Computed values

PBEsol predicts that the (010) surface of CaZnF4 [Cmmm] (7.1 Å film) has a calculated Eg^dir of 4.813 eV.

PBEsol gives the (11-20) face of GaAlNAs [#160] (3.6 Å thick film) a calculated Eg^dir of 2.311 eV.

rSCAN predicts that villiaumite (sodium fluoride) has a calculated Eg^dir of 6.903 eV. Experimentally, NaF (Fm-3m) has a band gap of 11.5 eV.

HSE06 predicts that chalcostibite CuSbS2 [Pnma] has a calculated Eg^dir of 1.713 eV. As measured, it has a smallest direct gap of 1.6 eV (300 K, optical absorption).